r2SCAN gives silicon-doped Pca2_1 HfO2 (6.25% of cation sites) with the dopants filling neighbouring cation planes perpendicular to the polar c axis successively (cell and ions relaxed to zero stress, Hf30Si2O64 cell, single-domain state, 1 along the long axis, 3 along P measured from the fluorite phase) (remark: not checked against measurements) a piezoelectric stress constant e33 of -1.39 C m⁻², a piezoelectric stress constant e31 of -2.44 C m⁻², a piezoelectric stress constant e32 of -1.35 C m⁻², a piezoelectric stress constant e15 of -0.42 C m⁻² and a piezoelectric stress constant e24 of 0.50 C m⁻². LAK on r2SCAN geometries predicts that an O atom (bonded to 2 In and 1 Ga; 3.14 Å from the defect) at an O vacancy (charge 0; the missing O was bonded to 3 In and 1 Zn; nearest metals In at 1.7 Å, In at 2.1 Å, Zn at 2.4 Å, In at 2.7 Å and Zn at 3.1 Å) in non-crystalline In–Ga–Zn oxide with [In]:[Ga]:[Zn] = 4:2:3 (remark: such values missed their lab check; a learned potential made the glass; it may ionize in a larger cell) has a nuclear quadrupole coupling constant C_Q of ¹⁷O of 3.87 MHz. r2SCAN predicts that N_O in amorphous In-Ga-Zn-O (In:Ga:Zn = 4:1:1) (oxygen position formerly bound to gallium (2.07 Å) and indium (2.18, 2.19, 2.20 Å), electron chemical potential at the CBM, atomic references ½N2 and ½O2) (remark: a learned potential made the glass; not checked against measurements, and a related check on crystals missed; one site in one model) has a formation energy of the defect in the +1 charge state of 5.55 eV and a formation energy of the defect in the -1 charge state of 4.81 eV. r2SCAN+rVV10 predicts that a surface W atom (bonded to 10 W, and to N of the adsorbate; level with the adsorbate-free surface's top heavy atom) beside reacted trisilylamine (split into H8NSi3 (on W) and H (on W)) on clean W(110) surface (adsorbed at a surface density of 0.88 × 10¹⁴ per cm²) (remark: other products may be lower) has a d_min(W–W) of 2.68 angstrom, a largest bond length d(W–W) of 3.14 angstrom and a bond length between surface W and adsorbate N of 2.27 angstrom. HSE06 predicts that polar orthorhombic (Pca21) ZrO2 with Ca on 3.12% of the cation sites and Ta on 6.25% of the cation sites (unstressed, one Zr29Ta2CaO64 special quasi-random structure, single-domain, long axis labelled 1, positive 3 along the polarization relative to the fluorite parent phase) (remark: not checked against measurements) has an elastic tensor component C44 of 88 GPa, an elastic tensor component C55 of 80 GPa and an elastic tensor component C66 of 120 GPa. HSE06 on r2SCAN geometries gives an O atom (bonded to 4 In; 2.69 Å from the defect) at interstitial H (charge +1; as a hydroxyl; nearest metals In at 2.5 Å, In at 2.7 Å, In at 2.7 Å, In at 2.9 Å and In at 3.2 Å) in amorphous In-Ga mixed oxide with a molar In-to-Ga ratio of 3:1 (remark: such values missed their lab check; a learned potential made the glass) a nuclear quadrupole coupling constant C_Q of ¹⁷O of -2.61 MHz. HSE06 (partly with r2SCAN force constants) + T-matrix and Boltzmann transport predicts that Sc on C's site in 4H-SiC (P63mc) (4H polytype, hexagonal (h) C site, charge +1, Sc relaxed off the site, like an interstitial beside a vacancy, no free-carrier scattering, 1e20 defects/cm³) (remark: the same calculation in r2SCAN missed its lab check on dopants that give free carriers; the defect's scattering is probably a little low; from a small supercell, whose images affect the defect strongly) has a phonon thermal conductivity normal to the c-axis at 300 K of 192 W/(m K) and a lattice thermal conductivity along the c axis at 300 K of 173 W/(m K). ωB97M-V/C-PCM//B3LYP-D4 predicts that Si–Si bond rupture on H₂O attack in aqueous medium (silicon represented by the cluster SiH2F–SiH3) (3 additional explicit water molecules, pure water, associative mechanism) (remark: this method missed its lab check; the vibrations don't confirm a saddle) has a ΔG(TS2, Si–Si cleavage) vs. separated reactants at 25 °C of 102.8 kJ/mol.